Calculated properties

Ge-Ge bond oxidation of Ge(GeH3)3-GeH3 (germanium cluster model) by H2O2 with HF in aqueous solution, 3 extra explicit H2O, preassociated etchant at 1 mol/L, concerted oxidation by ωB97M-V/C-PCM//B3LYP-D4 (remark: this method missed its lab check; the change with temperature is unreliable; B3LYP-D4 and ωB97M-V disagree, so the saddle may be misplaced; probably too high, as this functional overestimates saddles with a long O-O bond; ωB97M-V's barriers for Ge and SiGe are far above those from measured etch rates) => log10(k_Eyring/s⁻¹) per bond at 80 °C with 1 mol/L pre-associated etchant -14.4
aqueous oxidation of the Si-H bond of SiH2(SiH3)-H (a cluster model of silicon) by H2O2 with HCl, 3 extra explicit H2O, preassociated etchant at 1 mol/L, concerted oxidation by ωB97M-V/C-PCM//B3LYP-D4 (remark: this method missed its lab check; the change with temperature is unreliable; probably too high, as this functional overestimates saddles with a long O-O bond) => log10(k_Eyring/s⁻¹) per bond at 80 °C with 1 mol/L pre-associated etchant -9.6
aqueous-phase reaction of H3PO4, aided by H3O⁺, with the silicon nitride model compound SiF3-N(SiH3)2 to break the Si–N bond, associative reaction path, 1 M etchant as a preformed complex, 3 added explicit waters by r²SCAN-D4/SMD//B3LYP-D4 (remark: this method missed its lab check; the change with temperature is unreliable; ωB97M-V's Si-N barriers are far below those from measured etch rates) => log10(k_Eyring/s⁻¹) per bond at 80 °C with 1 mol/L pre-associated etchant 4.7, log10(k_Eyring/s⁻¹) per bond at 160 °C with 1 mol/L pre-associated etchant 4.2
the aqueous cleavage of the Si-H bond of Si(SiH3)(OH)2-H (a cluster model of silicon) by NH2O⁻, 3 further explicit waters, etchant at 1 mol/L, associative path by r²SCAN-D4/SMD//B3LYP-D4 (remark: this method missed its lab check; the change with temperature is unreliable; a lower path may exist) => log10 of the Eyring rate constant per bond (s⁻¹) at 80 °C and 1 M etchant 3.4
the aqueous cleavage of the Si-O bond of Si(OH)3-OSn(OH)3 (a cluster model of a silicate of Sn) by OH⁻, 3 further explicit waters, etchant at 1 mol/L, associative path by LC-ωPBE-D3(BJ)/SMD//B3LYP-D4 (remark: this method missed its lab check; the change with temperature is unreliable; the metal has fewer neighbors than in many solids, so may react far more easily than its film; the metal may hold too few waters; forms with a further bridge, which can be much lower, were left out) => log10 of the Eyring rate constant per bond (s⁻¹) at 80 °C and 1 M etchant 2.1
the aqueous cleavage of the Si-Ge bond of Si(OH)3-GeH3 (a cluster model of SiGe) by NH2O⁻, 3 further explicit waters, etchant at 1 mol/L, associative path by r²SCAN-D4/SMD//B3LYP-D4 (remark: this method missed its lab check; the change with temperature is unreliable; ωB97M-V's barriers for Ge and SiGe are far above those from measured etch rates) => log10 of the Eyring rate constant per bond (s⁻¹) at 80 °C and 1 M etchant 6.3
Ge–Si bond scission in GeH3-SiH3, a molecular model of SiGe, via acidic hydrolysis with H3O⁺ in water, 3 additional explicit water molecules, 1 M etchant, direct pathway without adduct formation by ωB97M-V/C-PCM//B3LYP-D4 (remark: this method missed its lab check; the change with temperature is unreliable; ωB97M-V's barriers for Ge and SiGe are far above those from measured etch rates) => log10 of the Eyring rate constant per bond (s⁻¹) at 80 °C and 1 M etchant -19.3, log10 of the Eyring rate constant per bond (s⁻¹) at 160 °C and 1 M etchant -14.8
low-k OSG Si-O scission by HF with H3PO4 (aqueous, cluster model Si(OSiH3)(CH3)2-OSiH3), associative reaction path, 1 M etchant as a preformed complex, 3 added explicit waters by r²SCAN-D4/SMD//B3LYP-D4 (remark: this method missed its lab check; the change with temperature is unreliable) => log10(k_Eyring/s⁻¹) per bond at 80 °C with 1 mol/L pre-associated etchant -1.0, log10(k_Eyring/s⁻¹) per bond at 160 °C with 1 mol/L pre-associated etchant -0.4
Ti(OH)3-NHTi(OH)3 + NH3 reaction in water (Ti–N cleavage, cluster model of an oxidized Ti nitride surface), 3 additional explicit waters, etchant concentration 1 mol/L, via initial coordination of the entering group to the metal by PBE0-D3(BJ)/SMD//B3LYP-D4 (remark: this method missed its lab check; the change with temperature is unreliable; the metal has fewer neighbors than in many solids, so may react far more easily than its film; the metal may hold too few waters; ωB97M-V's barriers on metals are below measured ones; forms with a further bridge, which can be much lower, were left out) => log10 of the Eyring rate constant per bond (s⁻¹) at 80 °C and 1 M etchant 7.8
OH⁻-induced splitting of the Si–N bond of the water-solvated silicon nitride cluster SiF3-N(SiH3)2, associative path, 1 extra explicit water, 1 M etchant by r²SCAN-D4/SMD//B3LYP-D4 (remark: this method missed its lab check; the change with temperature is unreliable; with so few waters the barrier may be far off; ωB97M-V's Si-N barriers are far below those from measured etch rates) => log10 of the Eyring rate constant per bond (s⁻¹) at 80 °C and 1 M etchant 0.7
wet-etch step in which aqueous HF2⁻ breaks the Ge-O bond of the GeO2 cluster model Ge(OH)3-OGe(OH)3, 4 added explicit waters, c(etchant) = 1 mol/L, along the associative path by LC-ωPBE-D3(BJ)/SMD//B3LYP-D4 (remark: this method missed its lab check; the change with temperature is unreliable) => log10 of the Eyring rate constant per bond (s⁻¹) at 80 °C and 1 M etchant 6.9
Ga-N bond cleavage of Ga(OH)F(H2O)-NHGa(OH)2(H2O) by aqueous H2O2 on a path conserving the O-O bond of H2O2, with Ga(OH)F(H2O)-NHGa(OH)2(H2O) a cluster model of GaN, 3 additional explicit waters, etchant concentration 1 mol/L, via initial coordination of the entering group to the metal by ωB97M-V/C-PCM//B3LYP-D4 (remark: this method missed its lab check; the change with temperature is unreliable; the metal has fewer neighbors than in many solids, so may react far more easily than its film; the metal may hold too few waters; ωB97M-V's barriers on metals are below measured ones; forms with a further bridge, which can be much lower, were left out) => log10 of the Eyring rate constant per bond (s⁻¹) at 80 °C and 1 M etchant 3.0